According to r²SCAN, CoLu2Ge2 in C2/m, No. 12 (remark: the magnetic order is undecided) has a magnetic moment of 0.00 μB/atom. At the rev-vdW-DF2 level, BaSnF6 (barium hexafluorostannate) in R-3, No. 148 shows a magnetic moment of 0.00 μB/atom. At the r²SCAN level, ZrHf2Ge2 in P4/mbm, No. 127 shows a magnetic moment of 0.00 μB/atom. According to r2SCAN+rVV10, V in Im-3m has a magnetic moment of 0.00 μB/atom. According to GGA-PBEsol, Ti2GeN in P63/mmc, No. 194 has a magnetic moment of 0.00 μB/atom. According to r2SCAN+rVV10, sodalite-type C4A3 has a magnetic moment of 0.00 μB/atom. At the r²SCAN level, CrSi2-type Sn2Hf shows a magnetic moment of 0.00 μB/atom. According to r²SCAN, Ga2Ag2TeSe3 in C2, No. 5 has a magnetic moment of 0.00 μB/atom.